{"formula": "CCHC(C)CHCHCC* → CCHCHC(C)CHC* + C* on Ru(0001)", "xc": "r2SCAN+rVV10//rev-vdW-DF2", "remark": "not checked against measurements", "reaction energy for separately adsorbed reactants and products [eV]": -0.67}